Computed values

[transition-state theory on r²SCAN+rVV10 (no better than guessing on published processes)] bare Si(100), with buckled dimers (p(2×2)) versus amorphous Si2N2O with 1.7 NH2, 3.4 OH and 3.4 NH per nm², initial uptake of BCl3 with no inhibitor, precursor partial pressure 10 Pa (remark: this method missed its lab check on sticking probabilities; first steps on ideal surfaces, not a film's selectivity; one patch of a glass that a learned potential made; the limits are for a further step that takes 1 s or no time; the slab has a lower form; this approach missed its lab check on selectivity; uptake on bare Si may be too high): lower limit of log10 of the uptake rate on bare Si over that on Si2N2O (500 °C) = -1.3, lower limit of log10 of the uptake rate on bare Si over that on Si2N2O (600 °C) = -2.8, upper limit of log10 of the uptake rate on bare Si over that on Si2N2O (500 °C) = 0.1, upper limit of log10 of the uptake rate on bare Si over that on Si2N2O (600 °C) = 0.2